Simulation summary

optB88-vdW//r²SCAN+rVV10 predicts that the reaction Ru(cymene)(chd) → Ru(chd)* + cymene* (Ru(cymene)(chd) = (1,3-cyclohexadiene)(p-cymene)ruthenium) at a full inhibitor layer of butanethiol (bound by BuSH → C4H9S* + ½ H2; 5.6 per nm²) on clean (100)-oriented TiN surface (1.78 nm² surface unit cell) (remark: not checked against measurements; a structure isn't fully relaxed; a surface atom is drawn up, over an unknown barrier; its electronic state is in doubt; the reference layer relaxed to a lower form; the top may be a constrained point on the way into the layer) has a TS energy relative to separated reactants of 7.90 eV and an inhibitor-induced shift in transition-state energy (inhibited minus uninhibited surface, each at its best site) of 8.27 eV.

transition-state theory on optB88-vdW//r²SCAN+rVV10 gives tricarbonyl(trimethylenemethane)ruthenium adsorbed on a full inhibitor layer of phenylphosphonic acid (bound by PhPO3H2 + OH* → PC6H6O3* + H2O; 3.4 per nm²) on amorphous SiO$_{2}$ surface bearing 4.1 OH groups per nm² (1.45 nm² surface unit cell) (remark: not checked against measurements; one patch of a glass that a learned potential made; the slab has a lower form; with estimated vibrations) an E$_{a}$(molecular desorption, 250 °C) in the Arrhenius rate law of 0.63 eV, a log10 of the first-order rate constant for molecular desorption in s⁻¹ at 150 °C of 10.0, a log10 of the first-order rate constant for molecular desorption in s⁻¹ at 250 °C of 11.5 and a log10 of the first-order rate constant for molecular desorption in s⁻¹ at 350 °C of 12.4.

r²SCAN+rVV10 predicts that the reaction Hf(MeCp)2Me(OMe) → Hf(MeCp)2(OMe)* + Me* (Hf(MeCp)2Me(OMe) = methoxo(methyl)bis(methylcyclopentadienyl)hafnium) at a full inhibitor layer of aniline (bound by aniline → C6H6N* + ½ H2; 2.7 per nm²), less one molecule per cell, on bare W(110) slab (1.48 nm² surface unit cell) (remark: an unconfirmed saddle) has a Hf–C distance between the reacting atoms in the transition state of 3.54 angstrom, a Hf–W distance between the reacting atoms in the transition state of 4.80 angstrom and a C–W distance between the reacting atoms in the transition state of 2.13 angstrom.

r²SCAN+rVV10 gives the reaction OH* + OctPO3H2 → C8H18O3P* + H2O (with further changes of bonds; OctPO3H2 = octylphosphonic acid) on amorphous HfO$_{2}$ surface bearing 6.7 OH groups per nm² (2.39 nm² surface unit cell) (remark: not checked against measurements; one patch of a glass that a learned potential made; the gaseous product is hardly bound there) a reaction energy from the separated reactants to the adsorbed products of -2.33 eV.

rev-vdW-DF2//r²SCAN+rVV10 predicts that the reaction Ru(chd)(CO)2* + H2 → Ru(chd)(CO)(H2)* + CO on β-Si3N4(0001) with 6.0 OH and 6.0 NH per nm², carrying the product of Ru(chd)(CO)3 → Ru(chd)(CO)2* + CO (1.50 nm² surface unit cell) (remark: not checked against measurements; the reference surface relaxed to a lower form; the slab has a lower form) has an energy barrier with respect to the adsorbed state of 1.56 eV, a TS energy relative to separated reactants of 1.49 eV, a highest barrier measured from an on-path minimum of 1.69 eV, a reaction energy from the separated reactants to the adsorbed products of 1.32 eV, a reaction energy from the separated reactants to the separated products of 1.35 eV and an energy cost of desorbing the volatile by-product of 0.03 eV.

transition-state theory on rev-vdW-DF2//r²SCAN+rVV10 predicts that tetrakis(dimethylamido)hafnium adsorbed on a full inhibitor layer of octylphosphonic acid (bound by OctPO3H2 → PC8H18O3* + ½ H2; 5.4 per nm²), less one molecule per cell, on bare Cu(111) (1.48 nm² cell, gas at 10 Pa) (remark: not checked against measurements; the reference layer relaxed to a lower form; with estimated vibrations) has a lg θ$_{eq}$ for molecular adsorption at 250 °C, with no reactions considered of -11.9.

r²SCAN+rVV10 gives dicarbonyl(cyclopentadienyl)cobalt adsorbed on a full inhibitor layer of acetic acid (bound by AcOH → C2H3O2* + ½ H2; 7.6 per nm²) on bare Ru(0001) slab (1.57 nm² surface unit cell) a closest-contact distance r$_{min}$ from adsorbate H to inhibitor H of 2.42 angstrom, a height of the precursor Co atom above the topmost heavy atom of the undisturbed layer of 3.5 angstrom and a total Bader charge of the adsorbed molecule of 0.00 e.

RPBE//r²SCAN+rVV10 predicts that the reaction Ru(tmm)(CO)3 → Ru(tmm)(CO)2* + CO* (Ru(tmm)(CO)3 = tricarbonyl(trimethylenemethane)ruthenium) on Mo(110), with half a layer of O in threefold hollows (2×1) (1.12 nm² cell) (remark: not checked against measurements) has a reaction energy from the separated reactants to the adsorbed products of 1.41 eV.

r²SCAN+rVV10 predicts that the reaction WF5* + H2 → WHF4* + HF on disordered RuO2 layer on Ru(0001), with 3.8 OH per nm² (a model of ruthenium's native oxide), carrying the product of WF6 → WF5* + F* (with further changes of bonds) (1.57 nm² cell) (remark: one patch of a glass that a learned potential made; the precursor's own reaction is doubtful) has a r(W–H) for the bond formed, product structure of 1.69 angstrom.

transition-state theory on optB88-vdW//r²SCAN+rVV10 gives the reaction O-H* + GaCl3 → O-GaCl2* + HCl at a full inhibitor layer of aniline (bound by aniline + OH* → C6H6N* + H2O; 4.5 per nm²) on amorphous Al$_{2}$O$_{3}$ surface bearing 7.2 OH groups per nm² (1.11 nm² supercell, gas pressure 10 Pa) (remark: not checked against measurements; from a constrained structure, not a true saddle; one patch of a glass that a learned potential made; the slab has a lower form; the top may be a constrained point on the way into the layer; with estimated vibrations) a decadic logarithm of the rate coefficient in s⁻¹ for reaction out of the adsorbed state at 250 °C of -2.6, a base-10 logarithm of the reverse rate coefficient in s⁻¹ at 250 °C of 2.2 and a lg of the reactive collision probability at the surface at 250 °C of -16.4.

rev-vdW-DF2//r²SCAN+rVV10 gives the reaction MoO2Cl2 → MoO2Cl* + Cl* at a full inhibitor layer of pyridine (bound by pyridine → C5H4N* + ½ H2; 5.2 per nm²), less one molecule per cell, on bare c-TaN(100) (distorted) (1.54 nm² surface unit cell) (remark: not checked against measurements; its electronic state is in doubt; the ideal slab's distortion is peculiar to this cell) a reaction energy from the separated reactants to the adsorbed products of -2.53 eV.